Simulation summary

compound, symmetry, system, theory, remark, result
B3 zinc oxide, -, "neutral Zn vacancy (V(Zn)), 32-atom host supercell", PBE, "doubtful: the moment doesn't fit the electron count, so bands are partly filled on this k-mesh", total magnetization of the cell 1.414 μB; highest spin moment of any atom 0.167 μB
rutile WO2, P42/mnm, "(110) surface, 10.5 Å film", PBE, -, density of states N(E) averaged over approximately EF ± 0.2 eV 0.358 states/eV per atom
Ta3NbV2N6, "P3, trigonal", -, AM05, doubtful: it includes the strain energy of another functional's geometry, ΔH_mix relative to TaNbN2 (P31m) and TaVN2 (P31m) 5.862 meV/atom
In3Al2As2Sb3(100) slab, "Imm2, orthorhombic", 6.7 Å slab, rev-vdW-DF2, -, E_vac − E_CBM 4.60 eV
AuAg3, "Cmmm, orthorhombic", "neutral Ag antisite on the Au site (Ag(Au)), 32-atom host supercell", LDA, -, mean radial shift ⟨Δr⟩ of the defect's first neighbours (negative if inward) -0.005 Å; maximum change in position of a host atom 0.010 Å
VCr3Te6, "R-3, rhombohedral", -, revPBE, -, density of states N(E) averaged over approximately EF ± 0.4 eV 0.379 states/eV per atom; spin polarisation of the electronic states near the Fermi level 63.49 %; highest spin moment of any atom 2.911 μB
Na4ZrCO6(100) slab, "C2, monoclinic", 4.7 Å slab, LDA, -, E_vac − E_CBM 1.92 eV
PtBi2, P31m, -, r²SCAN, -, density of states N(E) averaged over approximately EF ± 0.4 eV 0.388 states/eV per atom
SrPtSi(001) slab, "P213, cubic", 6.5 Å slab, WC, -, density of states N(E) averaged over approximately EF ± 0.2 eV 0.416 states/eV per atom
Ca2InN(001) slab, "Cmcm, orthorhombic", 12.5 Å slab, PBE, doubtful, total density of states (TDOS) at EF 0.390 states/eV per atom
hafnium titanate(110) slab, "Pmc21, orthorhombic", 3.6 Å slab, PBE, -, E_vac − E_VBM 7.32 eV
Li3Ag2(110) slab, "P4/mmm, tetragonal", 6.7 Å slab, PBE+D4, doubtful, density of states N(E) averaged over approximately EF ± 0.2 eV 0.356 states/eV per atom